DFT results

compound & system & method & remark & harmonic freq. (intensity-weighted avg.) [1/cm] \\
\hline
otherwise clean Si0.75Ge0.25(001)-2×1 & band of the bend of SiH bonded to three Si (2 modes per cell) at the reacting site before the step Cl* + H* → HCl(g) (at the two atoms of one dimer (Si-Cl and Si-H)), 2.4 nm² cell & GGA-PBEsol & - & 588 \\
amorphous InGaZnO4 surface carrying 6.9 × 10¹⁴ OH/cm² & band of the symmetric C-H stretch of CH3 bonded to Al (2 modes per cell) at the reacting site after the step O-H* + AlMe3 → O-AlMe2* + CH4, supercell cross-section 1.2 nm² & GGA-PBEsol & such values missed their lab check in r2SCAN+rVV10; one small patch, and a learned potential made the glass; the product may have lower forms & 2914 \\